Computed values

- beta-ZnP2 (space group #14), point defect Pb_Zn (site 1 of 2), 1 of 16 replaced: HSE06 hybrid DFT calculated electronic gap between occupied and empty levels 0.769 eV
- (11-20)-oriented hexagonal SnTi4PN2 surface (space group #187), t_film = 7.8 Å: r2SCAN meta-GGA calculated band gap 0.0 eV
- (010)-oriented monoclinic Ir5Fe surface (space group #8), t_film = 4.1 Å: HSE12s calculated band gap 0.0 eV
- tetragonal Al8Fe4La (space group #139): PBEsol+DMFT max. long-lived d moment (PM state) 1.183 Bohr magnetons, maximum short-time (τ = 0) d-shell moment 2.023 Bohr magnetons
- (11-20)-oriented rhombohedral ZnHg3Se2Te2 surface (space group #160), t_film = 6.6 Å: HSE06 hybrid DFT calculated band gap 1.6 eV
- Hf2N2O (space group C2/m): HSE06@PBE calculated largest spacing between adjacent energy levels near the Fermi level 3.217 eV, calculated electronic gap between occupied and empty levels 3.217 eV
- monoclinic In2Co3O8 (space group #12), point defect Vac_Co^{0} (site 2 of 2), 26-atom simulation cell: r2SCAN meta-GGA density of states within about 0.4 eV of the Fermi energy 0.261 states/eV per atom, spin polarization around the Fermi energy -89.60 %, total spin magnetic moment of the cell 5 Bohr magnetons, maximum spin magnetic moment on a single atom 0.930 Bohr magnetons
- (010)-oriented monoclinic Mg3Se2Te surface (space group #9), t_film = 13.0 Å: HISS CBM depth below vacuum 3.2 eV
- (010)-oriented orthorhombic Ti3ZrN2 surface (space group #38), t_film = 13.9 Å: MACE-MPA-0 (machine-learned potential) surface energy 2.0 J m⁻²
- MgAl2Se4 (space group I-4), neutral Se vacancy, 56-atom cell, from the pure elements: r²SCAN+D4 (remark: doubtful: it includes the strain energy of another functional's geometry) defect formation enthalpy ΔHf 3.8 eV
- (11-20)-oriented trigonal TlRuTeO6 surface (space group #149), t_film = 7.9 Å: GGA-PBEsol total magnetic moment per atom 0.0 μ_B/atom
- (110)-oriented tetragonal Pt2Hf surface (space group #139), t_film = 12.1 Å: PET-OMAD-S (machine-learned potential) surface energy 1.5 J m⁻²
- (100)-oriented tetragonal PdNbHf surface (space group #129), t_film = 8.5 Å: r²SCAN+D3(BJ)-ATM+SOC surface energy 2.5 J m⁻²
- Ir3PtGa4 (space group P4/mmm), (110) surface, 10.3 Å film: r²SCAN+SOC E_vac − EF 5.0 eV
- tetragonal Pb3O4 (space group #135), point defect Fe_Pb (3-fold site), 1 of 12 replaced: DD-r²SCANH (remark: doubtful) calculated largest spacing between adjacent energy levels near the Fermi level 1.902 eV; vs experimental value: undoped Pb3O4 (P42/mbc): band gap 2.1 eV (diffuse reflectance spectroscopy)
- PtAcI, point defect Br_I in a sheet, 5.56% Br doping: HSE06 hybrid DFT CBM depth below vacuum 4.0 eV
- Ca3Mg4La (space group P4/mmm): GGA-PBEsol density of states within about 0.2 eV of the Fermi energy 1.035 states/eV per atom, VRH shear modulus G 10.72 GPa, Young's modulus E in the Hill approximation 28.51 GPa, elastic stiffness constant C11 31.10 GPa, elastic stiffness constant C12 28.26 GPa, elastic stiffness constant C13 25.87 GPa
- AgZn2TlS4 (space group I-42m): GGA-PBEsol formation energy per atom -0.5 eV/atom
- HfTi6SiC4 (space group P-6m2), Ag substituting for Ti (site 2 of 3), 1 in 24: r²SCAN+SOC density of states within about 0.4 eV of the Fermi energy 0.431 states/eV per atom
- (111)-oriented AuCu3-type Sn3Y surface, t_film = 5.4 Å: r2SCAN meta-GGA average nearest-neighbour interatomic distance 3.198 angstrom, slab thickness between the outermost nuclei 2.815 angstrom, minimum atomic pair distance r_min 3.168 angstrom
- (110)-oriented tetragonal AlGaSb2 surface (space group #122), t_film = 13.0 Å: GGA-PBEsol valence band maximum below the vacuum level 4.7 eV
- (010)-oriented monoclinic PtCo3Fe surface (space group #11), t_film = 7.2 Å: r2SCAN meta-GGA surface energy 2.2 J m⁻²
- Ta5VCN5 (space group P3m1), W substituting for V, 1 in 4: HSE06 hybrid DFT (remark: doubtful: it includes the strain energy of another functional's geometry) ΔE_sub 1.2 eV
- scheelite-type VYO4, point defect Au_V, 1 of 4 replaced: r2SCAN meta-GGA (remark: doubtful) ΔE_sub 12.6 eV